Calculated properties

With PBEsol+DMFT, we obtain for SnRhHf (space group Pnma) a largest local d moment surviving at long times in the paramagnet of 0.069 μ_B, a largest unscreened (instantaneous) d-shell local moment of 1.194 μ_B and a quasiparticle mass renormalization of 1.058.
With PBEsol+DMFT, we obtain for potassium manganese fluoride (space group I4/mcm) (+3% uniaxial strain along [001]) (remark: not the ground state) a largest local d moment surviving at long times in the paramagnet of 4.914 μ_B and a largest unscreened (instantaneous) d-shell local moment of 4.922 μ_B.
With PBEsol+DMFT, we obtain for BiRu2O6 (space group P-31m) (+2% biaxial strain in the (0001) plane) a largest local d moment surviving at long times in the paramagnet of 1.434 μ_B, a largest unscreened (instantaneous) d-shell local moment of 2.038 μ_B and a quasiparticle mass renormalization of 3.031.
With PBEsol+DMFT, we obtain for Mo2W3Ta2 (space group R-3m) a largest local d moment surviving at long times in the paramagnet of 0.055 μ_B, a largest unscreened (instantaneous) d-shell local moment of 1.710 μ_B and a quasiparticle mass renormalization of 1.022.
Calculations on Ru2NiAl2 (space group I4mm) (-2.4% uniaxial strain along [001]) with PBEsol+DMFT yield a largest local d moment surviving at long times in the paramagnet of 0.264 μ_B, a largest unscreened (instantaneous) d-shell local moment of 1.490 μ_B and a quasiparticle mass renormalization of 1.339.
With PBEsol+DMFT, we obtain for CoFeSi (space group Pnma) a largest local d moment surviving at long times in the paramagnet of 0.779 μ_B, a largest unscreened (instantaneous) d-shell local moment of 1.852 μ_B and a quasiparticle mass renormalization of 1.794.
Calculations on RhSr2PbO5 (space group Immm) with PBEsol+DMFT yield a largest local d moment surviving at long times in the paramagnet of 0.371 μ_B, a largest unscreened (instantaneous) d-shell local moment of 1.358 μ_B and a quasiparticle mass renormalization of 1.394.
With PBEsol+DMFT, we obtain for TiZr2Se3Te3 (space group P3m1) (at 3 GPa) a largest local d moment surviving at long times in the paramagnet of 0.061 μ_B, a largest unscreened (instantaneous) d-shell local moment of 1.539 μ_B and a quasiparticle mass renormalization of 1.058.